We ran r2SCAN on the (20-1) surface of Ba2CrO5 in C2/m (ending in 2 O over Cr) and found that its surface energy is 0.36 J/m².
We ran r2SCAN on the (100) surface of Er2Mo2C3 in C2/m (ending in half a plane of C over Er) and found that its surface energy is 2.46 J/m².
When the (10-10) face of Pr4NS3Cl3 in P63mc, No. 186 (top layer S, then 2 Cl) is calculated with r2SCAN, the surface energy is 0.34 J/m².
We ran r2SCAN+rVV10 on the (10-1) surface of KAl2Br7 in P21/c (ending in half a plane of Br over Br, half a plane of Br and AlBr) and found that its surface energy is 0.14 J/m².